Simulation summary

MS2 run on BaCu2O2 [I41/amd] (remark: doubtful: it includes the strain energy of another functional's geometry) finished: formation energy = -1.4 eV/atom
DFT (PBEsol) run on ordered In0.25Ga0.25Al0.5Sb0.5As0.5 [P2, no. 3], 1/1 superlattice finished: formation energy = 0.0 eV/atom
MS2 run on Co2CuPtNi2Si6 [Pm], 1 + 1 superlattice (remark: doubtful: it includes the strain energy of another functional's geometry) finished: formation energy = -0.2 eV/atom
r2SCAN meta-GGA run on rock-salt MgSe [Fm-3m] finished: formation energy = -1.5 eV/atom [experiment: formation enthalpy = -272.3 kJ/mol, or -1.411 eV/atom (rocksalt, 298 K)]
PET-MAD-S 1.6+D3(BJ) (machine-learned potential) run on KCuC2 [P4/mmm, no. 123] finished: formation energy = 0.2 eV/atom
SevenNet-0 (machine-learned potential) run on AuAlZn [P4/mmm, no. 123], 2/2 superlattice finished: formation energy = -0.3 eV/atom
SCAN+rVV10 run on Zr2CuAsP [P3m1], 2 + 2 superlattice (remark: doubtful: it includes the strain energy of another functional's geometry) finished: formation energy = -1.0 eV/atom
WC run on In2N [P63mc, no. 186] (remark: doubtful: it includes the strain energy of another functional's geometry) finished: formation energy = 0.1 eV/atom
r2SCAN meta-GGA run on ZrTiIr [Imma, no. 74] finished: formation energy = -0.9 eV/atom
HSE06 hybrid DFT run on Ba4Pt2AuZn [P-6m2, no. 187] (remark: doubtful: it includes the strain energy of another functional's geometry) finished: formation energy = -0.6 eV/atom
r2SCAN+SOC run on Hf4Ga2BC [R3m, no. 160], 1/1 superlattice finished: formation energy = -0.6 eV/atom
HSE06 hybrid DFT run on Ta2Nb2FePt [Cmme, no. 67], 1/1 superlattice finished: formation energy = -0.1 eV/atom
HSE06 hybrid DFT run on Si2Ge2N4SO [Cm, no. 8], 2/2 superlattice finished: formation energy = -0.9 eV/atom
DFT (PBEsol) run on Cu6SiGe [Pmm2], 1 + 1 superlattice finished: formation energy = -0.1 eV/atom
r2SCAN meta-GGA run on ordered CdSe0.25Te0.75 [P3m1, no. 156] finished: formation energy = -0.6 eV/atom
PET-OMat-S (machine-learned potential) run on Mn4BC [Pbcm], 2 + 2 superlattice finished: formation energy = -0.2 eV/atom
r2SCAN meta-GGA run on ZrNbVMn [Pmma, no. 51], 2/2 superlattice finished: formation energy = 0.1 eV/atom
HSE06 hybrid DFT run on D019 WIr3 [P63/mmc, no. 194] (remark: doubtful: it includes the strain energy of another functional's geometry) finished: formation energy = -0.4 eV/atom
r2SCAN-L run on Ni6SnSb [P-3m1, no. 164], 2/2 superlattice (remark: doubtful: it includes the strain energy of another functional's geometry) finished: formation energy = -0.1 eV/atom
r2SCAN+SOC run on Sc3CuPt [P2/c, no. 13], 2/2 superlattice finished: formation energy = -0.6 eV/atom
DFT-LDA run on NiO2, 2D form finished: formation energy = -1.0 eV/atom
optB88-vdW run on Ti2Pd2SiGe [P21/m], 2 + 2 superlattice (remark: doubtful: it includes the strain energy of another functional's geometry) finished: formation energy = -0.7 eV/atom
PET-OMat-S (machine-learned potential) run on BaCoRhP2 [I-4m2] finished: formation energy = -0.9 eV/atom
SevenNet-0 (machine-learned potential) run on NiSiGe [P4/nmm, no. 129], 1/1 superlattice finished: formation energy = -0.3 eV/atom
r2SCAN meta-GGA run on SrLaRh [Cmcm] finished: formation energy = -0.5 eV/atom
DFT (PBEsol) run on HfTaSi [Pnma] finished: formation energy = -0.7 eV/atom
r2SCAN meta-GGA run on HfNbSi2C4 [Pm, no. 6], 2/2 superlattice finished: formation energy = -0.1 eV/atom
DFT (PBEsol) run on Mo2FeCoIr4 [Pmmm], 1 + 1 superlattice finished: formation energy = -0.2 eV/atom
DFT (PBEsol) run on Pt2Mo-type VNi2 [Immm, no. 71] finished: formation energy = -0.3 eV/atom
mBEEF run on Ti3Ag3Pt2 [R-3m], 1 + 1 superlattice (remark: doubtful: it includes the strain energy of another functional's geometry) finished: formation energy = -0.2 eV/atom
r2SCAN meta-GGA run on U2CuAuSn2 [P-3m1], 2 + 2 superlattice finished: formation energy = -0.2 eV/atom
DFT (PBEsol) run on Ba2Ag2BiSb [P-6m2, no. 187], 1/1 superlattice finished: formation energy = -0.7 eV/atom